Calculated properties

Compound & Space group & System & Method & Remark & Result \\
\hline
amorphous InGaO_x (In/Ga = 1/2) & - & O vacancy holding one H (charge 0; as H on metal; the missing O was bonded to 1 In and 2 Ga; nearest metals Ga at 1.8 Å, In at 2.2 Å, Ga at 2.3 Å, Ga at 3.3 Å and Ga at 3.7 Å) & r2SCAN meta-GGA & not checked against measurements; a learned potential made the glass; this form is never the stable one in HSE06 & standard deviation of the whole ESR pattern from In, Ga and H hyperfine splittings 104.1 mT; standard deviation of the whole ESR pattern from In, Ga and H hyperfine splittings (without the nucleus that adds most) 23.6 mT; participation ratio of the spin (as a share of a cell of about 180 atoms) 0.028 \\
zinc-blende gallium phosphide & - & Mg on the Ga site paired with the P vacancy, charge -3, spin 1/2, about Cs symmetry, nucleus: P with 4 Ga at 2.36 to 2.38 Å, 6.27 Å from the atom with the most spin, mean of 2 alike & HSE06 hybrid DFT & the isotropic part lacks core polarization & isotropic ³¹P hyperfine coupling a 39.6 MHz; axial ³¹P hyperfine coupling b (A∥ = a + 2b) 6.54 MHz \\
amorphous InGaO_x (In/Ga = 3/1) & - & In atom (bonded to 6 O; 2.81 Å from the defect) at interstitial H (charge -1; as a hydroxyl; nearest metals In at 2.4 Å, Ga at 2.6 Å, In at 2.6 Å, In at 2.7 Å and In at 2.8 Å) & LAK on r²SCAN geometries & such values missed their lab check, which had only other elements; a learned potential made the glass; it may ionize in a larger cell; metals trap two of the electrons, and in HSE06 such forms are almost never as stable as charge +1 & quadrupole coupling C_Q of ¹¹⁵In 101 MHz \\
Al4Sb3As & P-43m, #215 & Co at an interstitial site, an ordered alloy & HSE06 hybrid DFT & a lower state may be missing; spin-orbit coupling matters here, and is left out; a less sure level; less sure for a partly filled d or f shell; this method missed its lab check & transition level above valence band (+1/0) 1.36 eV; transition level below conduction band (+1/0) 0.06 eV \\
tetragonal (P42/nmc) Hf0.5Zr0.5O2 with Tb on 6.25% of the cation sites and compensating vacancies on 1.56% of the O sites & - & stress-free, one quasi-random Hf15Zr15Tb2O63 cell & r2SCAN meta-GGA & not checked against measurements & shortest edge of the pseudocubic cell 5.095 Å; middle edge of the pseudocubic cell 5.105 Å; longest edge of the pseudocubic cell 5.196 Å \\
monoclinic HfO2 & P21/c & Cd on Hf's site, charge -1, spin 1/2, about C1 symmetry, nucleus: O with 2 Hf at 2.08 to 2.13 Å, 1 O at 2.39 Å and 1 Cd at 2.46 Å, with the most spin & DD-PBE0 on HSE06 geometries & this charge is never the stable one & isotropic ¹⁷O hyperfine coupling a -41.0 MHz; axial ¹⁷O hyperfine coupling b (A∥ = a + 2b) -108 MHz; quadrupole coupling eQVzz/h of ¹⁷O -12.8 MHz; net spin on the atom (in its Voronoi cell) 0.696 electrons \\
In-Ga-Zn oxide (amorphous, 2:1:1 metal atomic ratio) & - & Ga atom (bonded to 6 O; 3.47 Å from the defect) at two interstitial H from a split H2 (charge 0; as one H on metal and a hydroxyl; the metals nearest to either H are In at 1.7 Å, Zn at 2.5 Å, Ga at 2.6 Å, In at 2.6 Å and Ga at 3.0 Å) & r2SCAN meta-GGA & not checked against measurements; a learned potential made the glass; the structure isn't a minimum in HSE06; with the core hole its sign may differ & initial-state Ga 1s binding-energy shift (relative to its element's mean in the defect-free film) -0.12 eV; initial-state Ga 1s binding-energy shift (relative to the same atom without the defect) -0.19 eV \\
Zr–N bond breaking by HF(aq) aided by H3O⁺(aq) at an oxidized zirconium nitride surface (cluster model: ZrF3-NH2) & - & 3 further explicit waters, etchant at 1 mol/L, its parts already together, a path on which the metal first binds the new group & ωB97M-V/C-PCM//B3LYP-D4 & this method missed its lab check; includes the metal's uptake of water; the metal may hold too few waters & Gibbs energy of the reactant complex relative to the separated reactants (25 °C) -183.7 kJ/mol; Gibbs energy of the first transition state relative to the separated reactants (Zr-F forms and H transfer, 25 °C) -184.7 kJ/mol; Gibbs energy of the intermediate relative to the separated reactants (with the bond whole and a new group other than water on the metal, 25 °C) -203.8 kJ/mol; Gibbs energy of the second transition state relative to the separated reactants (Zr-N breaks and H transfer, 25 °C) -136.3 kJ/mol; Gibbs energy of the product complex relative to the separated reactants (25 °C) -263.3 kJ/mol \\
O vacancy with Mg in place of Hf beside it near the interface of monoclinic HfO2(001) on amorphous SiO2 & - & 0.2 Å into the monoclinic HfO2 from interface 1 & TASK & one site in one model; a metastable level in HSE06; the defect moves or rebonds away from this site; a nearby site is lower; a lower state of another sort isn't counted; involves a charge at which the stack's own anions bond to each other; the same calculation in HSE06 missed its lab check & transition level above valence band of monoclinic HfO2 (+2/+1) 2.50 eV \\
a shorted capacitor of polar (Pca21) Hf0.5Zr0.5O2 (001) between O-ended IrO2(100) electrodes & - & 8 cation planes thick, ordered alloy, rutile IrO2 strained to fit the film, abrupt single-domain model, polarization counted from cubic fluorite, with 1/2 O removed and 1/2 F added for each outermost cation at its top interface, polarized away from the top interface & r²SCAN+rVV10 & not checked against measurements & out-of-plane polarization in the film's middle as a share of the bulk's 74 % \\
reaction of adsorbed hfac with adsorbed NH3 to give adsorbed Hhfac and adsorbed NH2 on Rh(100) & - & Hhfac: hexafluoroacetylacetone (enol), hfac: hexafluoroacetylacetonate & rev-vdW-DF2 & this method missed its lab check; a lower minimum lies just before the saddle & activation barrier from the separately adsorbed reactants 0.71 eV \\
amorphous InGaZnO4 surface with OH at an areal density of 6.9 nm⁻² & - & surface O atom (bonded to Zn and Ga, and to Sn of the adsorbate; 0.5 Å below the adsorbate-free surface's top heavy atom) beside the adsorbed product of the step O-SnMe(NMe2)2* + H2O → O-SnMe(NMe2)(OH)* + HNMe2 (earlier: SnMe(NMe2)3 binds at O-H and loses NMe2 as HNMe2), coverage 0.86 per nm² & HSE06 ΔSCF on r²SCAN+rVV10 geometries & its lab check passed, but had no case like this; one small patch, and a learned potential made the glass; the surface is metastable, as it has a lower form; the product may have lower forms & core-level O 1s binding energy (from the vacuum level of the adsorbate-free surface, calibrated to one measured line) 534.95 eV; core-level O 1s binding-energy shift (relative to the substrate's own line) 0.42 eV \\
step TaBr5* + Si* → TaBr4* + SiBr* on Si-terminated TaSi2(10-12) at a pre-existing Si coverage of 11.8 per nm² & - & 1.53 nm² cell & RPBE//rev-vdW-DF2 & the clean surface was searched harder than the layer & energy of the transition state less that on the clean surface, both relative to the gas -0.51 eV \\
AlH3–N(CH3)3 bond cleavage in adsorbed AlH3(N(CH3)3), leaving AlH3* and N(CH3)3*, on the Al/Ru-terminated (110) surface of RuAl & - & - & r²SCAN+rVV10//rev-vdW-DF2 & this method puts whole depositions too far uphill; the slab's lower magnetic state isn't used & reaction energy (each species adsorbed separately) 0.08 eV \\
complexation of aqueous [NbO(C2H4NO2)(OH)2(H2O)] by C2H5NO2 to form [NbO(C2H4NO2)(C2H5NO2)(OH)2] with loss of H2O & - & ligand, in any protonation state: glycinate & r²SCAN-D4/SMD//B3LYP-D4 with no outer waters & not checked against measurements, and ωB97M-V/SMD's mean absolute error on binding constants is 9.3 log units & log10 of the equilibrium constant at 25 °C 1.4 \\
amorphous GaZnO_x (Ga/Zn = 5/1) & - & O atom (neighbours Ga at 1.91 Å (which has 5 O), Zn at 1.92 Å (5 O), Ga at 2.07 Å (5 O), Zn at 2.13 Å (5 O); 3.68 Å from the defect) at an O vacancy (charge 0; the missing O was bonded to 3 Ga; nearest metals Ga at 1.6 Å, Ga at 1.7 Å, Ga at 2.1 Å, Zn at 2.8 Å and Ga at 3.0 Å) & HSE06 on r²SCAN geometries & such values missed their lab check; a learned potential made the glass & quadrupole coupling C_Q of ¹⁷O 2.79 MHz; field-gradient asymmetry η 0.35 \\
Pt & Fm-3m & I trapped at a vacancy, I next to 12 Pt, including the vacancy's formation, I taken from I2 gas & r2SCAN meta-GGA & not checked against measurements; run without spin, though r2SCAN would give the crystal moments & solution energy (without zero-point energy) 2.57 eV; solution energy (with zero-point energy) 2.57 eV \\
Si-Si bond oxidation of SiH3-SiH3 (silicon cluster model) by H2O2 in aqueous solution & - & no further explicit waters, etchant at 1 mol/L, one-step oxidation & ωB97M-V/SMD//B3LYP-D4 & this method missed its lab check & gas-phase electronic part of the Gibbs energy barrier at 25 °C 167.6 kJ/mol; continuum solvation part of the Gibbs energy barrier at 25 °C -51.3 kJ/mol; zero-point part of the Gibbs energy barrier at 25 °C 5.9 kJ/mol; thermal enthalpy part of the Gibbs energy barrier at 25 °C -0.8 kJ/mol; entropic (-TΔS) part of the Gibbs energy barrier at 25 °C 38.5 kJ/mol \\
reaction Co(iPr-amd)2(g) + 2 SiH3CH3(g) → CoSi2(s) + 2 CH3CH(CH3)NCCH2(g) + 2 CH3CN(g) + 2 C2H4(g) + 7 H2(g) & - & iPr-amd: N,N'-diisopropylacetamidinate & ωB97M(2) with measured sublimation enthalpies and rev-vdW-DF2's formation energy of the solid & the same calculation in ωB97M-V missed its lab check & reaction enthalpy at 298 K 6.21 eV \\
HZO & Pc, #7 & Y on the Zr site paired with the O vacancy, polar orthorhombic phase, Hf and Zr in alternate (001) planes, charge +2, spin 1/2, on the O site with 1 Hf and 2 Zr at a mean 2.11 Å, about C1 symmetry, nucleus: O with 1 Zr at 2.13 Å, 2 Hf at 2.18 Å and 1 Y at 2.79 Å, 2.62 Å from the atom with the most spin & r²SCAN on HSE06 geometries & in a test radical the isotropic part was over 25% off the all-electron value & isotropic ¹⁷O hyperfine coupling a -10.4 MHz; axial ¹⁷O hyperfine coupling b (A∥ = a + 2b) -7.29 MHz \\
EtOH adsorbed on GaAs(100)-(2×2), ending in As-S pairs & - & coverage 0.78 per nm², intact & ωB97M-V//r²SCAN+rVV10 & not checked against measurements & adsorption energy (negative if bound) -0.65 eV \\
thermal ALD of ZrAl3 on Al-terminated D023-ZrAl3(110) from ZrI4, then Al(N(CH3)2)3, then H2 & - & doses: 10 Pa for 2 s then 100 Pa for 10 s then 100 Pa for 10 s, with 5 s purges & a mean-field microkinetic model on rev-vdW-DF2 (worse than guessing on published processes) & this model missed its lab check; saturation is unsure, as dense layers rebuild the surface; no growth of ZrAl3, with solid ZrN favoured; that may be false, as this functional puts deposition too far uphill; not yet steady & net Al growth per cycle (100 °C) -0.013 atoms/nm²; net Zr growth per cycle (100 °C) 0.011 atoms/nm² \\
hydroxylated rutile SnO2(110), with 4.7 terminal OH and 4.7 bridging OH per nm² & - & reaction O-Sn(tBu)(NMe2)2* + H2O → O-Sn(tBu)(NMe2)(OH)* + HNMe2 (co-reactant's ligand exchange; following O-H* + Sn(tBu)(NMe2)3 → O-Sn(tBu)(NMe2)2* + HNMe2; the grafted Sn is bonded to one O of the surface), 1.29 nm² cell & transition-state theory on RPBE//r²SCAN+rVV10 & r2SCAN+rVV10 missed its lab check on barriers; a lower path may exist; sensitive to the slab's thickness & log10 of the rate of crossing the barrier in s⁻¹ (from the gas at 1 Torr, per free site, 100 °C) -3.1; log10 of the rate of crossing the barrier in s⁻¹ (from the gas at 1 Torr, per free site, 200 °C) -2.0; log10 of the rate of crossing the barrier in s⁻¹ (from the gas at 1 Torr, per free site, 300 °C) -1.2; log10 of the rate of crossing the barrier in s⁻¹ (from the gas at 1 Torr, per free site, 400 °C) -0.7 \\
cyclo[C(CH3)N(CH3)SiHN(CH3)]* ring-opening to SiHN(C(CH3)(NCH3))(CH3)* over Ni(111) & - & - & optB88-vdW//rev-vdW-DF2 & the same calculation in rev-vdW-DF2 missed its lab check; a lower path, on which other bonds change too, may exist & activation barrier from the adsorbed reactant 0.26 eV \\
2H-aluminum nitride & - & Ca on the Al site paired with Ge on the Al site, charge +1, spin 1/2, about C1 symmetry, nucleus: Al with 4 N at 1.86 to 1.94 Å, 1.94 Å from the atom with the most spin & DD-PBE0 on HSE06 geometries & the isotropic part lacks core polarization & isotropic ²⁷Al hyperfine coupling a -21.5 MHz; axial ²⁷Al hyperfine coupling b (A∥ = a + 2b) 0.96 MHz \\
zinc-blende ZnS & F-43m, #216 & Cr on the Zn site, in its lowest form at each charge & HSE06 hybrid DFT & not checked against measurements & change in formation energy at a hydrostatic volume change of -1.5% (charge 0) 28 meV; change in formation energy at a hydrostatic volume change of +1.5% (charge 0) -27 meV; change in formation energy at -2% biaxial strain in the (001) plane in the most favourable orientation (charge 0) -19 meV; change in formation energy at +2% biaxial strain in the (001) plane in the most favourable orientation (charge 0) -120 meV; change in formation energy at -1% strain under uniaxial stress along [110] in the most favourable orientation (charge 0) -6 meV; change in formation energy at +1% strain under uniaxial stress along [110] in the most favourable orientation (charge 0) -31 meV \\
hydroxylated m-ZrO2(-111) at a bridging OH coverage of 4.5 nm⁻² & - & C atom (bonded to 3 H and Si; one of 3 alike) of intact adsorbed SiHMe3, coverage 0.75 per nm² & PBEsol ΔSCF on r²SCAN+rVV10 geometries & its lab check passed, but had no case like this & core-level C 1s binding energy (from the vacuum level of the adsorbate-free surface, calibrated to one measured line) 289.36 eV \\
amorphous In-Ga-Zn oxide (In:Ga:Zn = 3:1:1) & - & Ga atom (with a share of the trapped electrons; neighbours O at 1.89, 1.91 and 1.95 Å; nearest metal In at 2.66 Å; 1.62 Å from the defect) at an O vacancy holding one H (charge -1; as H on metal; the missing O was bonded to 3 In and 1 Ga; nearest metals Ga at 1.6 Å, In at 1.8 Å, In at 2.3 Å, In at 2.7 Å and In at 3.4 Å) & LAK on r²SCAN geometries & such values missed their lab check; a learned potential made the glass; metals trap two of the electrons, and in HSE06 such forms are almost never as stable as charge +1 & quadrupole coupling C_Q of ⁷¹Ga -21.6 MHz; field-gradient asymmetry η 0.80 \\
the gas-phase oxidative addition RuCl2(CO)2 + HI → RuHCl2I(CO)2 & - & - & transition-state theory with Eckart tunneling on ωB97M-V//ωB97X-D3(BJ) & this method missed its lab check on rates; one step's saddle wasn't found in DFT; may be far slower at low pressure & log10 of the reaction probability per collision (100 °C, high-pressure limit) -10.8; log10 of the reaction probability per collision (200 °C, high-pressure limit) -9.3; log10 of the reaction probability per collision (300 °C, high-pressure limit) -8.3; log10 of the reaction probability per collision (400 °C, high-pressure limit) -7.5 \\
Hf0.5Zr0.5O2:(La,V) in the polar Pca2₁ phase, on 9.38% and 9.38% of cation sites respectively & - & stress-free, one quasi-random Hf13Zr13La3V3O64 cell, single domain, axis 1 the long one and 3 along the polarization as counted from fluorite & DFT-LDA & not checked against measurements & elastic constant C11 218 GPa; elastic constant C22 308 GPa; elastic constant C33 345 GPa; elastic constant C23 119 GPa; elastic constant C13 86 GPa; elastic constant C12 80 GPa \\
gaseous SnCl3(NiPr2) & - & name: trichloro(diisopropylamido)tin & binary-encounter-Bethe (BEB) theory on G0W0 levels//ωB97X-D3(BJ) & not checked against measurements & total electron-impact ionization cross section at 70 eV 33.0 Å²; total electron-impact ionization cross section at 100 eV 31.8 Å²; total electron-impact ionization cross section at 200 eV 24.7 Å²; total electron-impact ionization cross section at 500 eV 14.3 Å²; total electron-impact ionization cross section at 1000 eV 8.57 Å² \\
In-Ga-Zn oxide (amorphous, 2:1:3 metal atomic ratio) & - & O atom (bonded to 1 In, 1 Ga and 2 Zn at 1.88 to 2.23 Å), defect-free, quenched sample 4 & r²SCAN with semicore states & such values missed their lab check; a learned potential made the glass & quadrupole coupling C_Q of ¹⁷O 2.72 MHz \\